Simulation summary

[r2SCAN] rearranged form of amorphous Si3N4 with NH2 and NH, then modified (added HF: 3.4 per nm²), recoil ejection of SiF(NH2) from the surface, kick along the outward normal to the group SiF(NH2) as a whole, which has 2 Si-N bonds to the surface and whose Si lies 2.02 Å below the highest atom, 1.16 nm² cell at 0 K (remark: a learned potential made the glass): average QTAIM charge of the N atoms directly bonded to it before the impulse = -2.14 e